Calculated properties

## C in Fd-3m, N on C's site next to O on C's site, charge -1, Cs symmetry
DFT (r2SCAN) results
average O–C bond length over 2 bonds to the defect O: 1.370 Å
average N–C bond length over 3 bonds to the defect N: 1.446 Å
net integrated spin magnetization: 0 μ_B

## surface reaction Ru(acac)3(ads) → Ru(acac)2(ads) + acac(ads) on Ru(0001) at an initial O coverage of 5.0 nm⁻², 1.59 nm² cell, acac: acetylacetonate
rev-vdW-DF2 results
remark: this method missed its lab check on clean surfaces' barriers; the barrier may be far too high, as the path may not begin at the reactant's lowest pose; any barrier to entering the layer is left out; DFT didn't follow the whole path
transition-state energy referenced to the vapor-phase reactant: -1.58 eV

## hydroxyl-covered monoclinic HfO₂(001) with a bridging OH density of 7.6 × 10¹⁴ cm⁻², surface O atom (bonded to 2 Hf, and to Hf of the adsorbate; accepting an H bond from O; 0.2 Å below the adsorbate-free surface's top heavy atom) beside intact adsorbed HfCp(NMe2)3, coverage 0.95 per nm²
PBEsol ΔSCF on r2SCAN+rVV10 geometries results
remark: its lab check passed, but had no case like this; partly dissociated, with a bond stretched by over 18%; at best metastable, as a reacted form is lower
O 1s binding energy (referenced to the vacuum level of the adsorbate-free surface, calibrated to one measured line): 535.33 eV
oxygen 1s core-electron binding energy shift (ΔCEBE) from the same level in the substrate: -0.07 eV

## Ir(cyclo-CH₂CH₂CHCHCH₂CHCHCH)* → Ir* + cyclo-CH₂CH₂CHCHCH₂CHCHCH* on Ir(100)
rev-vdW-DF2 results
remark: this method missed its lab check; DFT didn't follow the whole path
activation energy from the adsorbed reactant: 1.08 eV

## a-In–Ga–Zn–O with cation ratio In:Ga:Zn = 1:4:1, Ga atom (bonded to 5 O at 1.87 to 2.00 Å), defect-free, quenched sample 6
r2SCAN with semicore states results
remark: such values missed their lab check; a learned potential made the glass
C_Q(⁷¹Ga): 10.3 MHz

## bare (111)-oriented platinum surface, F atom (bonded to Pt of the surface; one of 2 alike) of reacted F2 (split into 2 × F (on Pt)), coverage 0.94 per nm²
PBEsol ΔSCF on r2SCAN+rVV10 geometries results
remark: its lab check passed, but had no case like this; other products may be lower
EB(F 1s) (EF = 0, calibrated to one experimental line): 681.44 eV

## α-cristobalite SiO2(101) with 4.9 single silanols per nm², Ta atom (in C8H24N4O3Ta; bonded to 4 N and O, and to O of the surface) of the adsorbed product of the step O-Ta(NMe2)4* + O3 → O-Ta(NMe2)3(NMeCH2-OOOH)* (earlier: Ta(NMe2)5 binds at O-H and loses NMe2 as HNMe2), coverage 0.61 per nm²
HSE06 ΔSCF on r2SCAN+rVV10 geometries results
remark: not checked against measurements; the product may have lower forms; less sure for a transition metal in a compound
core-level shift ΔEB of Ta 4f7/2 referenced to Ta bonded to 5 N in isolated PDMAT molecules: 1.26 eV

## theta-Al₂O₃, Ga atom occupying an Al lattice site complexed with a Hf atom occupying an Al lattice site, charge 0, spin 1/2, on the Al site with 4 O at a mean 1.77 Å and the Al site with 6 O at a mean 1.93 Å, about C1 symmetry, nucleus: Al with 6 O at 1.79 to 2.01 Å, 3.06 Å from the atom with the most spin
hybrid DFT (HSE06) results
remark: this charge is never the stable one
aluminum-27 nuclear quadrupole coupling eQV_zz/h: -6.93 MHz
asymmetry parameter η: 0.34
site spin magnetisation (Voronoi-cell integration): 0.011 electrons
integrated s spin density inside the atomic PAW sphere: 0.007 electrons
integrated p spin density inside the atomic PAW sphere: 0.004 electrons
integrated d spin density inside the atomic PAW sphere: 0.002 electrons

## the reaction Cu(P(CH3)3)Cp(g) + 5/18 Al(C2H5)3(g) → Cu(s) + 5/18 Al(C2H5)2Cp(g) + 5/6 CpH(g) + P(CH3)3(g)
ωB97M-V with measured sublimation enthalpies results
remark: this method missed its lab check
ΔH(298 K) of reaction: -0.12 eV

## Langmuir–Hinshelwood step SiH₄* + Br* → SiH₃* + HBr* on the Si-terminated (101̄1) plane of hexagonal-phase MoSi₂
r2SCAN+rVV10//rev-vdW-DF2 results
remark: the same calculation in rev-vdW-DF2 missed its lab check; the surface itself rearranges
ETS − EIS, with the reactants adsorbed separately as the initial state: 1.93 eV

## gaseous guan, name: the neutral radical of the N,N'-diisopropyl-2-dimethylamidoguanidinato ligand
binary-encounter-Bethe (BEB) theory on G0W0 levels//ωB97X-D3(BJ) results
remark: this method missed its lab check
maximum total electron ionization cross section σ_max: 32.5 Å²

## aqueous-phase [WO(C₂O₄)(OH)(H₂O)₂], distorted octahedral, doublet, ligand bound by 2 carboxyl O; ligand, in any protonation state: oxalate
ωB97M-V/SMD//B3LYP-D4 with no outer waters results
lowest Wiberg bond index (WBI) among the W–carboxyl O bonds: 0.47
largest Wiberg index of the W–O bonds to carboxyl donor atoms: 0.56
Wiberg bond index between tungsten and the oxo oxygen: 1.86
Wiberg bond order of the W–hydroxide bond: 0.79
smallest Wiberg bond order among the W–OH2 bonds: 0.21
largest Wiberg index between tungsten and any aqua ligand: 0.37

## 4H-SiC in P6₃mc, As atom occupying a Si lattice site complexed with a Cl atom occupying a C lattice site, on the hexagonal site of C and the hexagonal site of Si, net spin 1 μB at charge +1 and 0 μB at charge 0
DFT (r2SCAN) results
remark: depends on the cell's size
mass-weighted structural difference ΔQ = (Σ mi ΔR_i²)^½ between charge states +1 and 0: 0.95 amu^½ Å
largest shift in atomic position between the relaxed +1 and 0 charge states: 0.13 Å

## MoN in Pnma, Zr solute, rich limits set by the pure elements or spontaneous vacancies, ignoring other compounds
PBEsol on r2SCAN geometries results
remark: the same calculation in r2SCAN missed its lab check; the perfect host can distort, which makes this less sure; this route is in doubt
Q (V_Mo mechanism, equilibrium, Mo-rich, from the most stable site): 4.09 eV
equilibrium activation energy Q for diffusion via Mo vacancies in the N-rich limit, measured from its lowest-energy site: 3.02 eV

## bixbyite In₂O₃ in Ia3̄, In vacancy complexed with a F interstitial defect, on the In site with 6 O neighbours at a mean 2.19 Å, net spin 2 μB at charge 0 and 1 μB at charge -1
HISS results
remark: the same atoms are lower as another defect; one charge is never the lowest (negative U); from an extrapolated curve; such values missed their lab check
E_rel (q = -1, from the q = 0 geometry): 1.88 eV
Huang–Rhys factor in charge state -1, starting from the geometry of charge state 0: 51

## m-ZrO₂, C interstitial defect, net spin 1 μB at charge -3 and 0 μB at charge -4, in a metastable form at charge -3
DD-r2SCAN + one-dimensional multiphonon theory with HSE06 coupling results
remark: one charge is never the lowest (negative U); the same atoms are lower as another defect; the repulsion is overstated; depends on where the coupling is taken; such values missed their lab check badly, and real capture can be far faster
σn (direct multiphonon, 300 K, q = -3): 2e-21 cm²